{"compound": "Cs2F7Ir", "space_group": "C2/c", "system": "iridium-193 Mössbauer spectra", "method": "r2SCAN", "Ir isomer shift relative to Ir metal [mm/s]": -0.91}
{"compound": "NiPt3", "space_group": "Pmmm", "method": "r2SCAN", "stiffness coefficient c44 [GPa]": 112, "stiffness coefficient c55 [GPa]": 62.9, "stiffness coefficient c66 [GPa]": 112}